{"compound": "YbZrF6", "space_group": "Fm-3m", "method": "DFT-r2SCAN", "static dielectric constant": 10}